- Ta solute at the Σ9(114)[11̄0] STGB in bcc Mo, substituting for Mo 2.6 Å from the boundary plane, one solute atom per 0.84 nm²: r2SCAN (remark: this method missed its lab check) segregation energy from a substitutional site in bulk Mo (negative if bound) 0.04 eV